{"formula": "Ca₃VN₃", "sg": "Cmcm", "case": "element: N, hole: whole", "xc": "r²SCAN, with a whole hole", "N K-edge energy at the first inflection point (full core hole) [eV]": 396.4, "photon energy of the first N K-edge NEXAFS peak (FCH) [eV]": 397.2, "full-core-hole (FCH) N 1s photoabsorption cross section at the lowest-energy peak [Mb]": 0.993, "position of the nitrogen K-edge absorption maximum in the full core-hole (FCH) approximation [eV]": 400.0}
{"formula": "Ca₃GaN₃", "sg": "P6₃/m", "case": "element: N, hole: whole", "xc": "r²SCAN, with a whole hole", "N K-edge energy at the first inflection point (full core hole) [eV]": 396.2, "photon energy of the first N K-edge NEXAFS peak (FCH) [eV]": 397.0, "full-core-hole (FCH) N 1s photoabsorption cross section at the lowest-energy peak [Mb]": 0.960, "position of the nitrogen K-edge absorption maximum in the full core-hole (FCH) approximation [eV]": 400.8}
{"formula": "anosovite-type tantalum(V) nitride", "case": "element: N, hole: whole", "xc": "r²SCAN, with a whole hole", "N K-edge energy at the first inflection point (full core hole) [eV]": 397.4, "photon energy of the first N K-edge NEXAFS peak (FCH) [eV]": 398.3, "full-core-hole (FCH) N 1s photoabsorption cross section at the lowest-energy peak [Mb]": 1.354, "position of the nitrogen K-edge absorption maximum in the full core-hole (FCH) approximation [eV]": 402.8}